Computed values

compound & space group & method & result \\
\hline
Ta$_2$CrRu$_5$B$_2$ & No. 127 & r²SCAN & boron 2p occupation number per atom 2.5; mean energy of the filled boron 2p states measured from the Fermi level -4.78 eV \\
SrPd$_2$As$_2$ & No. 139 & r²SCAN & bulk resistivity times mean free path along the axis where the product is largest 48.3 ×10⁻¹⁶ Ω m² \\
AgIn3Bi & P21/m & r2SCAN+rVV10 & mean Bader basin volume V$_{Bader}$ of Ag 21.3 Å³; mean Bader basin volume V$_{Bader}$ of In 25.0 Å³; mean Bader basin volume V$_{Bader}$ of Bi 30.3 Å³ \\
Mn9Fe4O24 & Cm & HSE & largest sphere-integrated Fe moment magnitude 3.95 μ_B; largest sphere-integrated Mn moment magnitude 2.71 μ_B; largest sphere-integrated O moment magnitude 0.46 μ_B \\